When a C atom (in C2H6ClSi; bonded to 3 H and Si; one of 2 alike) of reacted SiMe2Cl2 (split into C2H6ClSi (on Si) and Cl (on Si)) on bare Si(100), with buckled dimers (p(2×2)) (coverage 0.85 per nm²) is calculated with PBEsol ΔSCF on r²SCAN+rVV10 geometries (remark: not checked against measurements; other products may be lower), the core-level C 1s binding-energy shift (relative to C bonded to 3 H and Si in gaseous SiMe2Cl2) is -1.33 eV.
We ran scalar-relativistic Hartree-Fock on the Sc + Rh system (two neutral atoms in free space) (lowest electronic state found, relative to the separate atoms) (remark: not checked against measurements) and found that its interatomic potential at 0.25 Å is 9793.0 eV, its interatomic potential at 0.3 Å is 6537.6 eV, its interatomic potential at 0.35 Å is 4387.9 eV, its interatomic potential at 0.4 Å is 3059.9 eV, its interatomic potential at 0.45 Å is 2205.6 eV and its interatomic potential at 0.5 Å is 1627.0 eV.
We ran CCSD(T)//ωB97X-D3(BJ) on the process LaCl2(SH)(g) + e⁻ → LaCl(SH)(g) + Cl⁺(g) + 2e⁻ (remark: not checked against measurements) and found that its thermochemical threshold at 0 K is 18.21 eV.
When an In atom (neighbours O at 2.09, 2.09, 2.13, 2.23 and 2.40 Å; nearest metal Zn at 3.02 Å; 5.68 Å from the defect) at an O vacancy (charge +1; the missing O was bonded to 1 Ga and 2 Zn; nearest metals Zn at 1.8 Å, Ga at 1.8 Å, Ga at 2.8 Å, Zn at 2.9 Å and Zn at 3.4 Å) in a-InGaZnO (In:Ga:Zn = 1:3:6) is calculated with r²SCAN (remark: a learned potential made the glass; it may ionize in a larger cell; this form is never the stable one in HSE06), the integrated s spin density within the atom's PAW sphere is 0.002 electrons, the np↑ − np↓ within the atomic PAW sphere is 0.000 electrons and the local d spin magnetization in the PAW sphere is 0.000 electrons.
We ran harmonic transition-state theory on RPBE//rev-vdW-DF2 on the loss of one F atom from adsorbed Ti(NH2)F to the N/Ti-terminated TiN(100) surface, leaving Ti(NH2)* and F* and found that its log10 of the forward rate constant in s⁻¹ at 200 °C is -2.9, its log10 of the forward rate constant in s⁻¹ at 300 °C is 0.1, its log10 of the forward rate constant in s⁻¹ at 400 °C is 2.2 and its log10 of the reverse reaction rate per site in s⁻¹ at unit coverages and 300 °C is 12.6.
We ran r²SCAN ΔSCF on r²SCAN+rVV10 geometries on an F atom (bonded to S, and to Ru of the surface; one of 2 alike) of intact adsorbed SF4 on bare Ru(0001) surface (coverage 0.99 per nm²) (remark: its lab check passed, but had no case like this; at best metastable, as a reacted form is lower) and found that its fluorine 1s electron binding energy below the Fermi level after calibration against a single experimental peak is 683.82 eV.
When a Ga atom (neighbours O at 1.84, 1.86 and 1.88 Å; H at 1.58 Å; nearest metal Ga at 3.22 Å; 1.58 Å from the defect) at an O vacancy holding one H (charge -1; as H on metal; the missing O was bonded to 2 In and 1 Ga; nearest metals Ga at 1.6 Å, In at 2.3 Å, Ga at 3.3 Å, In at 3.6 Å and In at 3.7 Å) in amorphous InGaZnO4 of low density (4.75 g/cm³) is calculated with r²SCAN ΔSCF (remark: not checked against measurements; a learned potential made the glass; metals trap two of the electrons, and in HSE06 such forms are almost never as stable as charge +1; without the cell's charged background, about 0.2 eV higher per unit of positive charge), the Ga 2p XPS binding energy shift vs. the mean over Ga atoms in the defect-free film is -0.09 eV.
When gaseous Ru(C2H4)(CO)3⁺ (cation of: tricarbonyl(ethylene)ruthenium) is calculated with ωB97M-V//ωB97X-D3(BJ), the spin multiplicity of the lowest electronic state is 2.